Calculated properties

Calculations on the reaction Mo((CH3)3CN)2Cl2(g) + 5 HCOOH(g) → Mo(s) + 2 CH3CN(g) + 9 HCHO(g) + 2 HCl(g) + H2O(g) with RPBE//rev-vdW-DF2 (remark: this method missed its lab check, putting depositions too far uphill) yield an electronic energy of reaction of 10.78 eV, a Gibbs free energy of reaction at 200 °C and 1 bar partial pressure of each gas of 3.69 eV, a Gibbs free energy of reaction at 300 °C and 1 bar partial pressure of each gas of 2.45 eV and a Gibbs free energy of reaction at 400 °C and 1 bar partial pressure of each gas of 1.21 eV.

With RPBE//rev-vdW-DF2, we obtain for the reaction Ru(CH2CHCHCH2)(PhEt)(g) + 4 CH3OH(g) → Ru(s) + 3 CH3CH2CHCH2(g) + 4 HCHO(g) (PhEt: ethylbenzene) (remark: this method missed its lab check, putting depositions too far uphill) an electronic energy of reaction of 1.19 eV, a Gibbs free energy of reaction at 200 °C and 1 bar partial pressure of each gas of -1.01 eV, a Gibbs free energy of reaction at 300 °C and 1 bar partial pressure of each gas of -1.38 eV and a Gibbs free energy of reaction at 400 °C and 1 bar partial pressure of each gas of -1.76 eV.